[r2SCAN+U] NaCrHf2F11 in P-1: modulus of the Cr atomic spin moment with SO coupling = 3.13 Bohr magnetons, net spin magnetisation including spin-orbit coupling = 4.00 μB per formula unit